Calculated properties

Calculations on the initial uptake of trimethylaluminium after the inhibitor aniline (100 Pa; a layer with a one-molecule gap in each cell wherever it stays) on bare Ru(0001) versus amorphous Al2O3 with 7.2 OH per nm² (precursor at 10 Pa) with transition-state theory on optB88-vdW//r2SCAN+rVV10 (no better than guessing on published processes) (remark: r2SCAN+rVV10 missed its lab check on sticking probabilities; first steps on ideal surfaces, not a film's selectivity; one patch of a glass that a learned potential made; the slab has a lower form; this approach missed its lab check on selectivity; uptake on Ru(0001) may be too high) yield a log10 of the uptake rate ratio of Ru(0001) to Al$_2$O$_3$ at 150 °C of 0.0.